First-principles data

[r2SCAN+SOC] Ca₃Mn₄Si₄ [#217]: orbital moment μ_L of Mn for b-axis magnetisation = 0.007 Bohr magnetons, orbital moment μ_L of Si for b-axis magnetisation = -0.003 Bohr magnetons, orbital moment per Mn atom (M ∥ a) = 0.013 Bohr magnetons, orbital moment per Si atom (M ∥ a) = 0.000 Bohr magnetons
[r2SCAN+SOC] Y₂FeRu₃ [#166]: Y orbital magnetic moment (spin quantization axis along c) = -0.007 Bohr magnetons, orbital moment per Ru atom (M ∥ a) = -0.001 Bohr magnetons
[r2SCAN+SOC] VNi₆Pt [#187]: Pt orbital magnetic moment (spin quantization axis along c) = 0.060 Bohr magnetons
[r2SCAN+SOC] CrF₂ [#14]: orbital moment per Cr atom for M ∥ [1 0 0.38] = -0.027 Bohr magnetons
[r2SCAN+SOC] FeRh₉Pt₂ [#123]: Fe orbital magnetic moment (spin quantization axis along c) = 0.043 Bohr magnetons, orbital moment per Fe atom (M ∥ a) = 0.049 Bohr magnetons
[r2SCAN+SOC] MnGaAlSe₄ [#82]: orbital moment per Mn atom for M ∥ [0.09 0.54 1] = 0.013 Bohr magnetons, orbital moment per Mn atom for M ∥ [1 0.15 −0.05] = 0.011 Bohr magnetons
[r2SCAN+SOC] Ni₂VGe [#123]: V orbital magnetic moment (spin quantization axis along c) = 0.007 Bohr magnetons, orbital moment per V atom (M ∥ a) = 0.004 Bohr magnetons
[r2SCAN+SOC] Fe₃AlGe [#166]: Fe orbital magnetic moment (spin quantization axis along c) = 0.058 Bohr magnetons, orbital moment per Fe atom (M ∥ a) = 0.053 Bohr magnetons
[r2SCAN+SOC] Ti₂FeCo₃ [#166]: Ti orbital magnetic moment (spin quantization axis along c) = -0.037 Bohr magnetons, Fe orbital magnetic moment (spin quantization axis along c) = 0.050 Bohr magnetons, orbital moment per Ti atom (M ∥ a) = -0.039 Bohr magnetons
[r2SCAN+SOC] Rb₂GdYS₄ [#164]: orbital moment per Gd atom for M ∥ [0.06 0.12 1] = 0.018 Bohr magnetons, orbital moment per Gd atom (M ∥ a) = 0.017 Bohr magnetons
[r2SCAN+SOC] Y₂Mn₃FeGe₄ [#115]: Fe orbital magnetic moment (spin quantization axis along c) = 0.065 Bohr magnetons, orbital moment per Y atom (M ∥ a) = -0.006 Bohr magnetons, orbital moment per Fe atom (M ∥ a) = 0.062 Bohr magnetons
[r2SCAN+SOC] Fe₄ZnC [#15]: orbital moment per Zn atom for M ∥ [−0.04 0 1] = -0.002 Bohr magnetons, orbital moment per C atom for M ∥ [−0.04 0 1] = -0.003 Bohr magnetons, orbital moment μ_L of Zn for b-axis magnetisation = -0.002 Bohr magnetons, orbital moment μ_L of C for b-axis magnetisation = -0.002 Bohr magnetons
[r2SCAN+SOC] CoIrSi [#62]: Co orbital magnetic moment (spin quantization axis along c) = 0.033 Bohr magnetons, Ir orbital magnetic moment (spin quantization axis along c) = 0.003 Bohr magnetons, orbital moment μ_L of Co for b-axis magnetisation = 0.051 Bohr magnetons
[r2SCAN+SOC] Pb₂MnTeO₆ [#225]: Mn orbital magnetic moment (spin quantization axis along c) = 0.003 Bohr magnetons, orbital moment per Mn atom (M ∥ a) = 0.003 Bohr magnetons
[r2SCAN+SOC] MgInVO₄ [#12]: orbital moment per V atom for M ∥ [0.34 0 1] = -0.033 Bohr magnetons
[r2SCAN+SOC] Fe₂NiGaN [#123]: Fe orbital magnetic moment (spin quantization axis along c) = 0.032 Bohr magnetons, orbital moment per Fe atom (M ∥ a) = 0.035 Bohr magnetons
[r2SCAN+SOC] VNi₅Rh₂ [#55]: Rh orbital magnetic moment (spin quantization axis along c) = 0.030 Bohr magnetons, orbital moment per Rh atom (M ∥ a) = 0.026 Bohr magnetons
[r2SCAN+SOC] CoPd₂Au [#166]: orbital moment per Pd atom (M ∥ a) = 0.021 Bohr magnetons
[r2SCAN+SOC] Mn₂FeGe [#123]: Mn orbital magnetic moment (spin quantization axis along c) = 0.012 Bohr magnetons, Fe orbital magnetic moment (spin quantization axis along c) = 0.049 Bohr magnetons, orbital moment per Mn atom (M ∥ a) = 0.012 Bohr magnetons, orbital moment per Fe atom (M ∥ a) = 0.048 Bohr magnetons
[r2SCAN+SOC] Ni₂Pt₂Cu₃ [#12]: orbital moment per Ni atom for M ∥ [0.63 0 1] = -0.002 Bohr magnetons, orbital moment per Pt atom for M ∥ [0.63 0 1] = 0.084 Bohr magnetons, orbital moment μ_L of Ni for b-axis magnetisation = 0.019 Bohr magnetons
[r2SCAN+SOC] Fe₂CoNiN [#123]: Fe orbital magnetic moment (spin quantization axis along c) = 0.044 Bohr magnetons, Ni orbital magnetic moment (spin quantization axis along c) = 0.013 Bohr magnetons, orbital moment per Fe atom (M ∥ a) = 0.048 Bohr magnetons
[r2SCAN+SOC] VPt2Zn [I4/mmm]: orbital moment per V atom for M ∥ [0 1 0.47] = 0.033 Bohr magnetons, orbital moment per Pt atom for M ∥ [0 1 0.47] = 0.007 Bohr magnetons, orbital moment per V atom (M ∥ a) = 0.032 Bohr magnetons, orbital moment per Pt atom (M ∥ a) = 0.005 Bohr magnetons
[r2SCAN+SOC] Y₂Fe₅B₄ [#69]: Y orbital magnetic moment (spin quantization axis along c) = 0.000 Bohr magnetons, orbital moment per Y atom (M ∥ a) = -0.002 Bohr magnetons
[r2SCAN+SOC] ordered Zr₀.₂₅Ti₀.₇₅Fe [#123]: Zr orbital magnetic moment (spin quantization axis along c) = -0.018 Bohr magnetons, Fe orbital magnetic moment (spin quantization axis along c) = 0.050 Bohr magnetons, orbital moment per Zr atom (M ∥ a) = -0.017 Bohr magnetons, orbital moment per Fe atom (M ∥ a) = 0.049 Bohr magnetons
[r2SCAN+SOC] K₃Cr(PO₄)₂ [#12]: orbital moment per Cr atom for M ∥ [0.06 −0.02 1] = -0.028 Bohr magnetons, orbital moment per Cr atom for M ∥ [−1 1 0.08] = -0.026 Bohr magnetons
[r2SCAN+SOC] Cs₂NaCrH₆ [#164]: orbital moment per Cr atom (M ∥ a) = -0.016 Bohr magnetons, orbital moment per Cr atom for M ∥ [0.19 0.37 1] = -0.018 Bohr magnetons
[r2SCAN+SOC] Y₂FeCo₂ [#71]: Y orbital magnetic moment (spin quantization axis along c) = -0.007 Bohr magnetons, Fe orbital magnetic moment (spin quantization axis along c) = 0.051 Bohr magnetons, orbital moment μ_L of Y for b-axis magnetisation = -0.004 Bohr magnetons, orbital moment μ_L of Fe for b-axis magnetisation = 0.055 Bohr magnetons
[r2SCAN+SOC] Ni₂PdPt₈ [#12]: orbital moment μ_L of Ni for b-axis magnetisation = 0.002 Bohr magnetons, orbital moment μ_L of Pd for b-axis magnetisation = -0.019 Bohr magnetons, orbital moment per Ni atom for M ∥ [0.21 0 1] = 0.016 Bohr magnetons, orbital moment per Pd atom for M ∥ [0.21 0 1] = -0.003 Bohr magnetons
[r2SCAN+SOC] LiGaCr₄S₈ [#216]: Cr orbital magnetic moment (spin quantization axis along c) = -0.016 Bohr magnetons, orbital moment per Cr atom (M ∥ a) = -0.016 Bohr magnetons
[r2SCAN+SOC] CrNi₅ [#189]: Cr orbital magnetic moment (spin quantization axis along c) = -0.008 Bohr magnetons, orbital moment per Cr atom (M ∥ a) = 0.004 Bohr magnetons
[r2SCAN+SOC] Hf₂CrFe₃ [#166]: Fe orbital magnetic moment (spin quantization axis along c) = 0.045 Bohr magnetons, orbital moment per Hf atom (M ∥ a) = -0.012 Bohr magnetons
[r2SCAN+SOC] SnVS₂ [#166]: orbital moment per V atom for M ∥ [0.05 0.11 1] = -0.030 Bohr magnetons